crystal & space group & system & method & remark & lowest optical phonon at the zone centre (negative if imaginary) [cm⁻¹] \\
\hline
Sc4Zr2Al2ON & I4/mmm & - & DFT-HSE06 & - & 99.31 \\
BaSrLaRuO₆ & R3, No. 146 & +1.5% uniaxial deformation along [112̄0] & DFT-r2SCAN & not the ground state & 58.82 \\
Cu3Au-type TiPt₃ & - & using the HfPt₃ cell parameters & SevenNet-0 (machine-learned potential) & - & -79.77 \\
CsK₂BiF₆ & R3, No. 146 & using the CsRb₂BiF₆ cell parameters & PET-MAD-S 1.6 (machine-learned potential) & - & 48.87 \\